DFT results

Pb4SSe3 (Cmmm) by r2SCAN meta-GGA → mass density 7.927 g cm⁻³, nearest-neighbor distance averaged over all atoms 3.044 Å, cell parameter a 8.658 Å, b-axis length 12.26 Å, unit cell dimension c 4.332 Å, average nearest-neighbor distance at the 6-coordinate Pb site 3.064 Å
Ba₃Lu₂Se₆ (I4/mmm) by DFT (PBEsol) → V/N 31.9 Å³ per atom
NiGeF₄ (Pmn2₁) by DFT (PBEsol) → largest local spin magnetic moment μ_spin 1.615 Bohr magnetons
GaPbBi₂ (Fm-3m) by DFT (PBEsol) → computed band gap 0.00 eV
Au₂Ag₂Ga (C2/c) by DFT (PBEsol) → density of states within about 0.2 eV of the Fermi energy 0.320 states/eV per atom
Al₂In₄N₃As₃ (Amm2) by DFT-LDA (remark: doubtful: it includes the strain energy of another functional's geometry) → formation energy 0.00 eV/atom
dimagnesium titanate (Imma) by HSE06 hybrid DFT → computed band gap 5.19 eV
Ti3ZrNb2GeSi2 (Amm2) by DFT (PBEsol) → V/N 16.2 Å³ per atom
SrTl2P2 (P63/mmc) by PET-OMAD-S+D3(BJ) (machine-learned potential) → G_Hill 19.32 GPa, Hill-averaged Young's modulus 51.44 GPa, c11 92.37 GPa, c12 30.80 GPa, c13 30.65 GPa, c33 87.70 GPa
Sc2FeGa4Sn2 (I4/mmm), +1.5% biaxial strain in the (001) plane by DFT (PBEsol) → density of states within about 0.2 eV of the Fermi energy 0.267 states/eV per atom, ΔE vs. the undeformed cell 4.178 meV per atom, mean in-plane stress (negative in compression) 2.433 GPa
Cu₃VSe₂Te₂ (Cmm2), P1 order by HSE06 hybrid DFT → cell parameter a 8.227 Å, b-axis length 8.227 Å, unit cell dimension c 5.822 Å, mass density 5.523 g cm⁻³, nearest-neighbor distance averaged over all atoms 2.409 Å
Zr₄RhCo₃ (P4/mmm) by r2SCAN meta-GGA → V/N 16.3 Å³ per atom
Sc4AsSe3 (Cmmm) by WC (remark: doubtful: it includes the strain energy of another functional's geometry) → formation energy -1.70 eV/atom
MoRh₈ (I4/mmm) by SCAN (remark: doubtful: it includes the strain energy of another functional's geometry) → formation energy -0.14 eV/atom
Nb2Pd4InGa (Pmmm), +6.75% shear strain between [001] and [100] by r2SCAN meta-GGA → nearest-neighbor distance averaged over all atoms 2.683 Å, shortest bond length from Nb to its first coordination sphere 2.766 Å, longest Nb bond length in the first coordination shell 2.926 Å
In₇BiO₁₂ (P1), on the lattice of BiSb7O12 by rev-vdW-DF2 → nearest-neighbor distance averaged over all atoms 2.139 Å, average In-site bond length (first coordination sphere) 2.185 Å
Au₂MgSiS₃Se (Cm) by GW (G0W0@HSE06) → energy at which optical absorption first reaches 10 per micrometre 3.121 eV, reflectance R at λ = 589 nm 21.05 %, n at 589 nm 2.696, extinction coefficient k at 589 nm 0.000, n at 193 nm 2.286, extinction coefficient k at 193 nm 1.590
hafnium(IV) sulfide, two-dimensional structure by HSE06 hybrid DFT → computed band gap 2.16 eV
BaPbSn₂O₆ (Amm2), +0.5% biaxial strain in the (001) plane by r2SCAN meta-GGA → V/N 14.1 Å³ per atom
Ba2Mg6In (P-3m1) by DFT (PBEsol) → density of states within about 0.2 eV of the Fermi energy 0.620 states/eV per atom, c11 38.86 GPa, c12 20.89 GPa, c13 25.73 GPa, c33 31.17 GPa, c44 10.51 GPa
Hf₄TiSe₅Te₅ (P3m1), +1.5% uniaxial strain along [1-100] by r2SCAN+rVV10 → cell parameter a 3.857 Å, unit cell dimension c 32.43 Å, mass density 7.197 g cm⁻³, nearest-neighbor distance averaged over all atoms 2.730 Å, shortest bond length from Se to its first coordination sphere 2.568 Å, longest Se bond length in the first coordination shell 2.698 Å
SrMoS4 (I41/amd), +4.5% biaxial strain in the (001) plane by r2SCAN meta-GGA → electron effective mass 0.66 m_0
TaMoCr2C2 (Pm) by DFT-LDA → formation energy -0.23 eV/atom
Mg₂HfIn (P4/mmm) by LDA (VWN) → computed band gap 0.00 eV